First-principles data

CCSD(T)//ωB97X-D3(BJ) predicts that the gas-phase ion-pair formation e⁻ + PdO(OH) → Pd(OH)⁺ + O⁻ + e⁻ (remark: not checked against measurements) has a reaction threshold energy from thermochemistry at 0 K of 10.45 eV.